{"formula": "Zn3Mo2O9", "sg": "No. 11", "case": "(0 1 0) slab", "xc": "r2SCAN", "surface energy [J m⁻²]": 0.50}
{"formula": "beta-SnSe", "case": "(0 1 0) slab", "xc": "r²SCAN+rVV10", "surface energy [J m⁻²]": 0.26}
{"formula": "Bi3GeS6", "sg": "No. 36", "case": "(0 0 1) slab", "xc": "r²SCAN+rVV10", "surface energy [J m⁻²]": 0.26}
{"formula": "Sr5Bi2O2", "sg": "P4/mmm", "case": "(101) surface", "xc": "r2SCAN", "surface energy [J m⁻²]": 0.63}
{"formula": "MgTe2O5", "sg": "Pbcn", "case": "(001) surface", "xc": "r2SCAN", "surface energy [J m⁻²]": 0.38}
{"formula": "K2P2S6", "sg": "No. 71", "case": "(0 1 1) slab", "xc": "r²SCAN+rVV10", "surface energy [J m⁻²]": 0.19}
{"formula": "LaPd5", "sg": "No. 191", "case": "(21-30) slab", "xc": "PBEsol", "surface energy [J m⁻²]": 1.59}
{"formula": "Li3ZnF6", "sg": "R3", "case": "(0001) surface", "xc": "r²SCAN+rVV10", "surface energy [J m⁻²]": 0.47}
{"formula": "C6N4", "sg": "No. 136", "case": "(1 0 -2) slab", "xc": "r2SCAN", "surface energy [J m⁻²]": 0.05}
{"formula": "ThSn2", "sg": "No. 63", "case": "(1 3 1) slab", "xc": "r²SCAN+rVV10", "surface energy [J m⁻²]": 1.17}
{"formula": "Na2HgF6", "sg": "No. 58", "case": "(0 1 1) slab", "xc": "r2SCAN", "surface energy [J m⁻²]": 0.31}
{"formula": "ZnGa2GeN4", "sg": "No. 121", "case": "(1 1 2) slab", "xc": "r2SCAN", "remark": "may be polar", "surface energy [J m⁻²]": 2.51}
{"formula": "In2SbAs", "sg": "No. 115", "case": "(1 1 3) slab", "xc": "r2SCAN", "surface energy [J m⁻²]": 0.57}
{"formula": "Zr3PdC", "sg": "No. 63", "case": "(0 1 1) slab", "xc": "r2SCAN", "surface energy [J m⁻²]": 1.79}
{"formula": "hexagonal WSi2", "sg": "No. 180", "case": "(11-21) slab", "xc": "r2SCAN", "surface energy [J m⁻²]": 2.05}
{"formula": "Nb6FeAl", "sg": "Pm-3", "case": "(111) surface", "xc": "r2SCAN", "surface energy [J m⁻²]": 2.41}